Computed values

With r2SCAN meta-GGA, we obtain for a N-on-O substitution (NO) (4-fold site) in Y$_{6}$UO$_{12}$ [R$\bar{3}$, #148] (1 in 24) a total spin magnetic moment of the cell of 1 μB and a largest single-site spin moment (m$_{max}$) of 0.548 μB.

Calculations on a Se-on-Cl substitution (SeCl) in a sheet of InAlCl$_{6}$ (1 in 24) with r2SCAN meta-GGA yield a total spin magnetic moment of the cell of 1 μB and a largest single-site spin moment (m$_{max}$) of 0.637 μB.

With optB88-vdW, we obtain for a neutral O vacancy (site 1 of 2) in CaHfV2O8 [I-4m2] (36-atom cell) a total spin magnetic moment of the cell of 1.996 μB and a largest single-site spin moment (m$_{max}$) of 1.651 μB.

Calculations on Al substituting for Ge in Ag2FeGeSe4 [Pm] (1 in 4) with DFT (PBEsol) (remark: doubtful: it relaxed to a cell whose proportions differ from the given one's by over 8%) yield a total spin magnetic moment of the cell of 0.052 μB and a largest single-site spin moment (m$_{max}$) of 3.136 μB.

Calculations on a Zn-on-In substitution (ZnIn) in Ba$_{2}$In$_{2}$O$_{5}$ (barium indate) [C2/c, #15] (1 in 8) with DFT (PBEsol) (remark: doubtful: this method may have relaxed the cell to another structure than the given one) yield a total spin magnetic moment of the cell of 0.499 μB and a largest single-site spin moment (m$_{max}$) of 0.149 μB.

With BEEF-vdW, we obtain for a Pd-on-Co substitution (PdCo) in L12 CoPt$_{3}$ (1 in 8) (remark: doubtful) a total spin magnetic moment of the cell of 21.7 μB.

With MS0, we obtain for a neutral Zn vacancy (VZn) in MgZnAl$_{4}$O$_{8}$ [R3m, #160] (56-atom cell) a total spin magnetic moment of the cell of 2 μB and a largest single-site spin moment (m$_{max}$) of 0.267 μB.

With HISS, we obtain for Co substituting for Cr in Hf2CrN3 [P-3m1] (1 in 8) a total spin magnetic moment of the cell of 18.33 μB and a largest single-site spin moment (m$_{max}$) of 2.468 μB.

Calculations on a neutral O vacancy (site 2 of 4) in NaNbO3 [Pmc21] (40-atom cell) with HSE06 hybrid DFT (remark: doubtful) yield a total spin magnetic moment of the cell of 0.000 μB.

Calculations on a neutral In vacancy (VIn) in BiInF$_{6}$ [R$\bar{3}$, #148] (32-atom cell) with DFT-LDA yield a total spin magnetic moment of the cell of 3 μB and a largest single-site spin moment (m$_{max}$) of 0.275 μB.

With TM, we obtain for Sr substituting for Rb in RbK2IrH6 [Fm-3m] (1 in 4) (remark: doubtful) a total spin magnetic moment of the cell of 0.407 μB and a largest single-site spin moment (m$_{max}$) of 0.044 μB.

With r2SCAN meta-GGA, we obtain for a Bi-on-Si substitution (BiSi) in tetragonal silicon disulfide (1 in 16) a total spin magnetic moment of the cell of 1 μB and a largest single-site spin moment (m$_{max}$) of 0.138 μB.